- wurtzite HgTe (space group P6_3mc, #186): PET-MAD-S 1.6+D3(BJ) (machine-learned potential) elastic constant C44 10.36 GPa, Poisson's ratio (Hill average) 0.359, longitudinal speed of sound in a polycrystal 2.760 km/s, transverse speed of sound in a polycrystal 1.295 km/s, elastic Debye temperature 132.8 K; vs expt.: HgTe (F-43m): Poisson's ratio 0.35 (290 K, Hill average from single-crystal stiffnesses), longitudinal speed of sound 2.76 km/s (298 K); HgTe (sphalerite, F-43m): Debye temperature 144 K (0 K)
- Cu1 Ga2 In1 O4 (space group P-6m2, #187): GGA-PBEsol elastic constant C44 36.98 GPa, Poisson's ratio (Hill average) 0.308, longitudinal speed of sound in a polycrystal 6.034 km/s, transverse speed of sound in a polycrystal 3.176 km/s, elastic Debye temperature 464.2 K
- Bi1 Fe3 Ga1 Mn3 (space group P-6m2, #187): PET-OMat-S (machine-learned potential) elastic constant C44 45.69 GPa, Poisson's ratio (Hill average) 0.236, longitudinal speed of sound in a polycrystal 3.576 km/s, transverse speed of sound in a polycrystal 2.103 km/s, elastic Debye temperature 290.1 K
- Ag3 Ir3 Sb2 (space group P4mm, #99): MACE-MPA-0 (machine-learned potential) elastic constant C44 23.11 GPa